{"compound": "Rh", "space_group": "Fm-3m, cubic", "system": "fully relaxed (001)[110] shear deformation", "method": "r²SCAN", "Rh–Rh distance for the most elongated Rh–Rh neighbor pair under 0% shear strain [Å]": 2.687, "Rh–Rh distance for the most elongated Rh–Rh neighbor pair under 1.4% shear strain [Å]": 2.701, "Rh–Rh distance for the most elongated Rh–Rh neighbor pair under 3.5% shear strain [Å]": 2.723, "Rh–Rh distance for the most elongated Rh–Rh neighbor pair under 7% shear strain [Å]": 2.764, "Rh–Rh distance for the most elongated Rh–Rh neighbor pair under 10.5% shear strain [Å]": 2.810}